Compound & Space group & System & Functional & Remark & Result \\
\hline
β-Si3N4(0001) with 6.0 NH2 and 6.0 NH per nm² & - & etch step (*N)2(*NH)HfF + HF(g) + H2O(g) → (*N)2HfF2···*NH2 + H2O(g) (HF adding across the Hf-N back bond (to *NH), with H2O as the proton's relay; Hf in place of the reacting Si atom; the site also has a dative bond to *NH), 1.50 nm² cell & r²SCAN+rVV10 & - & E$_{HOMO}$ − E$_{vac}$ of the slab before reaction -4.55 eV; position of the slab's lowest empty level prior to reaction, with the vacuum level set to zero -0.70 eV; vacuum-referenced energy of the slab's highest occupied state after reaction and desorption of any volatile product -4.73 eV; vacuum-aligned lowest unoccupied level of the product slab, free of gaseous products -0.74 eV \\
CCCC adsorbate on PtSi(011) with Si termination, indexed with axes b < a < c & - & - & rev-vdW-DF2 & - & closest C(ads)–Si(surf) contact 1.83 Å; longest C–C bond in the adsorbed species 1.34 Å \\
bare (110) face of tungsten & - & tetrakis(dimethylamido)molybdenum adsorbed on a full inhibitor layer of aniline (bound by aniline → C6H6N* + ½ H2; 2.0 per nm²), 10 Pa gas pressure, 1.48 nm² cell & transition-state theory on optB88-vdW//r²SCAN+rVV10 & not checked against measurements; with estimated vibrations & log₁₀ of the equilibrium fractional surface coverage of the undissociated molecule at 250 °C, reactions excluded -5.3 \\
4H-SiC & P6$_{3}$mc, no. 186 & O interstitial paired with an O interstitial (O$_{i}$–O$_{i}$), 4H polytype, charge -2, atom: O with 1 C at 1.44 Å and 2 Si at 1.63 to 2.09 Å, part of the defect & HSE06 ΔSCF on r²SCAN geometries & such values missed their lab check & O 1s core-level binding energy shift relative to substitutional O on the C site in charge state +2 -3.09 eV \\
monoclinic ZrO2 & P21/c & Ru on Zr's site & DD-RSH-CAM & a further charge may be stable & lower end of the stable charge-state range -4 e \\
gas-phase DI channel e⁻ + CF$_{3}$CO → 2e⁻ + CF$_{2}$CO⁺ + F & - & parent molecule: trifluoroacetyl radical & r²SCAN-D4//ωB97X-D3(BJ) & not checked against measurements & minimum energy thermochemically required for the reaction at 0 K 13.08 eV \\
amorphous-phase MgSiO$_{3}$ & - & reaction Mg-O + H2O → Mg-OH + H-O of one molecule with one Mg-O bond, at one 3.04 Å bond picked as typical, with the attacked Mg bonded to 5 O, and the leaving O to 2 Si at angles of 77° and 149° to the bond & r²SCAN on r²SCAN+rVV10 geometries & barely checked against measurements; a learned potential made the glass; other bonds change too; probably about 0.2 eV too low, to judge by coupled cluster on molecules; the search is unsure in glasses with a metal; includes the molecule's move from another atom, where it may react more easily; the attacked bond doesn't fully break & ΔE‡ relative to the molecule's lowest minimum beside the bond 1.86 eV \\
Al(CH$_{3}$)Cl$_{2}$ adsorbate on Mo(321) & - & - & detailed balance with unit sticking on RPBE//rev-vdW-DF2 & the same calculation in rev-vdW-DF2 missed its lab check on binding energies; some starts fell apart, so it may be short-lived & log10 of the rate constant for desorption in s⁻¹ at 200 °C -1.1; log10 of the rate constant for desorption in s⁻¹ at 300 °C 2.2; log10 of the rate constant for desorption in s⁻¹ at 400 °C 4.4 \\
cubic diamond (C) & - & substitutional Hg impurity (HgC), ground-state configuration in each charge state & hybrid DFT (HSE06) & the spin is unsure & defect level E(+1/0) − E$_{v}$, hydrostatic strain with ΔV/V₀ = -1.5% 1.723 eV; defect level E(+1/0) − E$_{v}$, hydrostatic strain with ΔV/V₀ = +1.5% 1.690 eV; (+1/0) transition level above the valence band maximum under -2% biaxial (001) in-plane strain, for the lowest-energy orientation 1.426 eV; (+1/0) transition level above the valence band maximum under +2% biaxial (001) in-plane strain, for the lowest-energy orientation 1.302 eV; (+1/0) charge transition level above the VBM at -1% strain under uniaxial stress along [110], most favorable defect orientation 1.613 eV; (+1/0) charge transition level above the VBM at +1% strain under uniaxial stress along [110], most favorable defect orientation 1.526 eV \\
aqueous oxidation of the Si-Sb bond of SiH2(OH)-SbH2 (a cluster model of antimony-doped silicon) by HO2⁻ & - & 3 additional explicit water molecules, 1 M etchant, stepwise oxidation & r²SCAN-D4/SMD//B3LYP-D4 & this method missed its lab check & activation free energy at 25 °C (largest rise from the reactants or any earlier minimum) 36.7 kJ mol⁻¹; log10 of the Eyring rate constant per bond (s⁻¹) at 25 °C and 1 M etchant 6.4 \\
RuO$_{2}$ + O⁺ + 2e⁻ channel in the electron ionization of gas-phase RuO$_{3}$ & - & - & ωB97M-V//ωB97X-D3(BJ) & not checked against measurements; unsure, as CCSD(T) disagrees & minimum energy thermochemically required for the reaction at 0 K 17.66 eV \\
2-atom Ni cluster on TiN(111) terminated by a complete O layer at the positions of the next N layer & - & minimum-energy surface-parallel geometry & r²SCAN+rVV10 & an idealized termination & shortest Ni-Ni distance in the cluster 2.26 Å; shortest distance to a surface O atom 1.89 Å; sum of the Bader charges of the cluster atoms 1.11 e; cluster-projected net spin moment, Hirshfeld scheme 3.2 Bohr magnetons; energy to detach the cluster from the support with its shape held frozen (positive if bound) 3.02 eV \\
bare (0001) face of ruthenium & - & trichloro(cyclopentadienyl)hafnium adsorbed on a full inhibitor layer of acetylacetone (enol) (bound by Hacac → C5H7O2* + ½ H2; 2.5 per nm²), 10 Pa gas pressure, 1.57 nm² cell & transition-state theory on r²SCAN+rVV10 & not checked against measurements; with estimated vibrations & log₁₀ of the equilibrium fractional surface coverage of the undissociated molecule at 250 °C, reactions excluded -7.4 \\
anatase TiO2 with 1 Al for Ti and 1 F for O in 16 formula units & - & lowest arrangement found, stress-free & DFT (LDA) & the same calculation in r2SCAN+rVV10 missed its lab check; these methods wrongly put other TiO2 phases below rutile & energy relative to rutile -15.4 meV per formula unit \\
aqueous cleavage of the Si-O bond of Si(OH)-O at a corner of the prism Si6O9, on the edge between its two triangles, whose other corners bear H (a cluster model of SiO2) by HF with H3O⁺ & - & 1 M pre-complexed etchant, +3 explicit H2O, associative route & PBE0-D3(BJ)/SMD//B3LYP-D4 & this method missed its lab check & activation free energy at 25 °C (largest rise from the reactants or any earlier minimum) 71.4 kJ mol⁻¹; log10 of the per-bond transition state theory rate in s⁻¹ at 25 °C with 1 M preformed etchant complex 0.3 \\
gaseous TaH2 & - & name: tantalum dihydride & PBE0-D3(BJ)//ωB97X-D3(BJ) & the doublet is spin-contaminated, so the true gap may differ much; a ground state's spin is unsure & electronic energy of the doublet relative to the quartet 0.28 eV \\
second intermediate in the aqueous cleavage of the Si-F bond of Si(OH)2F-F by water & - & 3 further explicit waters, in pure water, associative path; at this point: adduct & ωB97M-V/SMD//B3LYP-D4 & - & Wiberg bond index of the Si–F bond to the leaving group 0.49; charge of the central Si in Knizia's intrinsic atomic orbital scheme 1.96 e; IAO partial charge of the leaving fluorine atom -0.66 e \\
Y-substituted wurtzite Ga$_{0.75}$Sc$_{0.25}$N (2.08% cation-site substitution) & - & 0 GPa, one Ga$_{35}$Sc$_{12}$YN$_{48}$ quasirandom supercell, spatially uniform +P to −P switching through P6_3/mmc & HSE06 on r²SCAN+rVV10 geometries & - & theoretical band gap E$_{g}$ (at the transition state) 2.7 eV \\
V_N in an amorphous-ZrO$_{2}$ stack between TiN(001) electrodes & - & 6-fold Ti-coordinated site in the electrode, 4.2 Å from interface 1, 8.6×10¹³ cm⁻² & hybrid DFT (HSE06) & one site in one model; far spins add noise; not checked against measurements & formation energy at the Fermi energy of the electrode, using the N$_{2}$ molecule as the chemical potential reference 2.36 eV \\
Cu & Fm$\bar{3}$m, no. 225 & substrate-free layer, 1.86 nm thick, parallel to the (111) plane, slab of 9 atomic layers, ordered H adlayer (9 atoms/nm²) on the top surface, 300 K, transport along [10$\bar{1}$] & RPBE on rescaled r²SCAN geometries & not checked against measurements & ballistic conductance per unit width for a Fermi level shift of -0.2 eV 19.7 G₀/nm; ballistic conductance per unit width for a Fermi level shift of -0.1 eV 19.2 G₀/nm; ballistic conductance per unit width for a Fermi level shift of +0.1 eV 18.2 G₀/nm; ballistic conductance per unit width for a Fermi level shift of +0.2 eV 19.1 G₀/nm \\
rutile TiO$_{2}$ with 1 Sr_Ti and 1 V_O per 8-f.u. cell & - & lowest-energy arrangement identified, zero stress, space group Cm (No. 8), axes of the ideal rutile cell with a ≤ b & r²SCAN+rVV10 & not checked against measurements & lattice constant a 4.918 Å; lattice constant b 4.918 Å; c lattice parameter 3.004 Å; volume per formula unit 35.78 Å³; maximum lattice angle deviation from 90° 9.8 deg \\
gas-phase dissociation GeMe2F → GeMeF + CH3 & - & - & ωB97M-V//ωB97X-D3(BJ) & not checked against measurements & bond cleavage energy at 0 K 1.58 eV \\
loss of one H atom from adsorbed TiHBr$_{3}$ to the surface, forming TiBr$_{3}$* and H*, on Al-terminated Al$_{3}$Ti(110) & - & - & rev-vdW-DF2 & this method missed its lab check & activation energy from the adsorbed reactant 0.73 eV \\
unsupported (110) nanosheet comprising 5 cationic layers of orthorhombic Pca21-HfO$_{2}$ & - & polar axis: c, adsorbates: none & r²SCAN+rVV10 & not checked against measurements & diagonal component of the surface stress tensor along the 5.04 Å cell edge (tension positive) -1.83 N/m; surface stress perpendicular to the 5.04 Å cell edge (tensile positive) 3.76 N/m; magnitude of the surface shear stress along the 5.04 Å cell edge 0.78 N/m \\